Simulation summary

According to rev-vdW-DF2, the band of the twist of SiH2 bonded to two Si (2 modes per cell) at the reacting site before the step H* + H* → H2(g) (with both atoms from the first of two neighbouring top atoms that aren't dimerised (SiH-H and SiH-H); each site atom also has an outer H) on Si(001)-(2×1):H surface (2.4 nm² cell) (remark: not checked against measurements) has an infrared intensity (per cell, field normal to the surface) of 0.0 km/mol. At the GGA-PBEsol level, the band of the bend of OH bonded to Si (2 modes per cell) at the reacting site after the step O-H* + Si(nPr)Cl3 → O-Si(nPr)Cl2* + HCl on SiO2(101) (α-cristobalite, 4.9 single silanols/nm²) (1.6 nm² cell) (remark: not checked against measurements; the product may have lower forms; less sure, as it couples to atoms that were held; rough, from few k-points) shows an infrared intensity (per cell, summed over both in-plane directions) of 93 km/mol. At the GGA-PBEsol level, the band of the rock of CH3 bonded to N (the 3rd highest in wavenumber of 4 such; 4 modes per cell) at the reacting site after the step N-H* + HfCp(NMe2)3 → N-Hf(C5H5)(NMe2)2* + HNMe2 on β-Si3N4(0001) (NH2: 6.0 nm⁻², NH: 6.0 nm⁻²) (1.5 nm² cell) (remark: not checked against measurements; the product may have lower forms; rough, from few k-points) shows an infrared intensity (per cell, summed over both in-plane directions) of 7.4 km/mol. At the GGA-PBEsol level, the band of the bend of OH bonded to two Hf (the 3rd highest in wavenumber of 5 such; one mode per cell) at the reacting site after the step (O)2HfCl2* + H2O → (O)2HfCl(OH)* + HCl (earlier: HfCl4 binds at O-H and loses Cl as HCl, then the grafted group loses Cl as HCl to another O-H) on hydroxylated m-HfO2(-111) surface (OH coverage: 2.3 nm⁻² terminal, 2.3 nm⁻² bridging) (1.3 nm² cell) (remark: not checked against measurements; the product may have lower forms; rough, from few k-points) shows an infrared intensity (per cell, summed over both in-plane directions) of 71 km/mol.